Computed values

At the DFT-PBEsol level, Ti4Mn (space group I4/m, tetragonal) shows a volume per atom of 15 A^3/atom.
At the DFT-HSE06 level, zinc germanium nitride (space group R-3m, rhombohedral) (biaxially strained by -1% in the (10-10) plane) shows a calculated smallest valence-to-conduction band gap at the same k-point of 2.381 eV. Experiment gives unstrained ZnGeN2 (Pna21) a band gap of 3.3 eV (approximate value).
According to DFT-PBEsol, B4PAsSb2 (space group R3m, rhombohedral) (under uniaxial strain of +1% in the [11-20] direction) has an E(ε) − E(0) of 1.160 meV/atom and an applied uniaxial stress (σ > 0 for tension) of 2.434 GPa.
At the r2SCAN+D3(BJ) level, ordered In0.75Ga0.25Se0.75S0.25 (space group Cm, monoclinic) (under uniaxial strain of +1.5% in the [001] direction) (remark: without LO-TO splitting) shows a highest optical phonon frequency at Γ of 286 cm^-1.
At the DFT-r2SCAN level, RbBrF2 (space group R-3m) (-1.5% biaxial strain in the (0001) plane) shows an E(ε) − E(0) of 0.681 meV/atom and an average in-plane stress (σ_xx + σ_yy)/2 (tensile > 0) of -0.270 GPa.
At the DFT-HSE06 level, BaRuCuGe2 (space group I-4m2, tetragonal) shows a calculated VBM–CBM gap of 0.0 eV.
According to DFT-HSE06, CaCd3O4 (space group Pm-3m, cubic) has a volume per atom of 13 A^3/atom.
At the DFT-HSE06 level, CrAuSe4 (space group P2/m) shows a calculated VBM–CBM gap of 0.6 eV.
At the optB88-vdW level, LiZn2AlS4 (space group I-42m, tetragonal) shows a calculated VBM–CBM gap of 2.9 eV.
At the DFT-HSE06 level, V2W2CN3 (space group Pmm2, orthorhombic) shows a formation energy from the elements of -0.5 eV/atom.
At the DFT (LDA) level, TiAu2Al (space group Fm-3m, cubic) (using the TiAu2In cell parameters) (remark: doubtful: the average over energy may be far from the value at the Fermi level itself, and can even change the other way) shows an average DOS within approximately ±0.2 eV of the Fermi level of 0.616 states/eV per atom.
According to BEEF-vdW, Al3VO4Cl4 (space group Fmm2, orthorhombic) (using the Sc3VO4Cl4 cell parameters) has a maximum atom-resolved spin moment of 1.887 Bohr magnetons.